Simulation summary

crystal & space group & case & functional & surface energy [J/m²] \\
\hline
(11$\bar{2}$3) rhombohedral ordered Mg$_{1.5}$Cd$_{1.5}$Rh surface & R3m & - & r2SCAN meta-GGA & 1.03 \\
(013) triclinic Ti$_2$Ta$_4$Nb$_5$ surface & P$\bar{1}$ & - & r2SCAN meta-GGA & 2.44 \\
(010) monoclinic SrMg$_2$Ga$_2$N$_4$ surface & Cm & - & r2SCAN meta-GGA & 1.67 \\
(411) cubic Nd$_3$Au$_3$Sb$_4$ surface & I$\bar{4}$3d & - & r2SCAN+rVV10 & 1.19 \\
(010) orthorhombic Sr$_2$SiS$_4$ surface & Pnma & - & r2SCAN meta-GGA & 0.60 \\
(10$\bar{1}$2) trigonal In$_2$BiSe surface & P$\bar{3}$m1 & - & r2SCAN+rVV10 & 0.47 \\
(110) orthorhombic Mg$_2$IrGa$_3$ surface & Cmcm & - & r2SCAN meta-GGA & 0.68 \\
ThSnSe & P4/nmm & (001) surface & r2SCAN+rVV10 & 0.71 \\
(001) tetragonal Ba$_2$HfS$_4$ surface & I4/mmm & - & r2SCAN meta-GGA & 0.39 \\
(001) tetragonal Nd$_5$Ni$_2$Sb surface & I4/mcm & spin-unpolarized & r2SCAN meta-GGA & 0.75 \\
chrysoberyl (BeAl$_2$O$_4$) & - & (210) slab & r2SCAN meta-GGA & 2.16 \\
(10$\bar{1}$3) trigonal YHf$_2$N$_3$ surface & P$\bar{3}$m1 & - & GGA-PBEsol & 1.86 \\
(100) cubic Hf$_6$Ni$_8$Be$_{15}$ surface & Fm$\bar{3}$m & spin-unpolarized & GGA-PBEsol & 2.48 \\
(011) orthorhombic HfNbB$_4$ surface & Immm & - & r2SCAN+rVV10 & 2.74 \\
(10$\bar{1}$6) hexagonal AuTi$_5$N$_4$ surface & P6$_3$/mmc & - & GGA-PBEsol & 2.09 \\
(20$\bar{2}$1) hexagonal Fe$_3$GaSi$_2$ surface & P6/mmm & - & r2SCAN meta-GGA & 1.95 \\
(21$\bar{3}$1) rhombohedral TcFe$_{12}$ surface & R$\bar{3}$ & - & r2SCAN meta-GGA & 2.68 \\
(102) tetragonal CuCd$_2$GaSe$_4$ surface & I$\bar{4}$2m & - & r2SCAN+rVV10 & 0.52 \\
sidorenkite (Na$_3$Mn(CO$_3$)(PO$_4$)) & - & (010) slab & r2SCAN+U+rVV10 & 0.58 \\
Nb3C2 & Fddd & (102) surface & r2SCAN meta-GGA & 2.47 \\
MnNi6Zn & P4/mmm & (101) surface & r2SCAN meta-GGA & 2.30 \\
(10$\bar{1}$) monoclinic Cd$_5$ZnO$_6$ surface & C2/m & - & r2SCAN meta-GGA & 0.74 \\
Tl2Ag2GeTe4 & Fmm2 & (210) surface & r2SCAN+rVV10 & 0.37 \\
(101) tetragonal LaCuSb$_2$ surface & P4/nmm & - & r2SCAN meta-GGA & 0.74 \\